First-principles data

r2SCAN gives AlHfN6Zr4 (C2/m) (+1% biaxial strain in the (001) plane) a distance from Zr to its farthest first-shell neighbor of 2.547 Å and an ε_zz (z normal to the (001) plane) of -0.631 %. r2SCAN predicts that ZrMoSi (Pnma) (+1.5% biaxial strain in the (001) plane) has a distance from Zr to its farthest first-shell neighbor of 3.099 Å and an ε_zz (z normal to the (001) plane) of -0.899 %.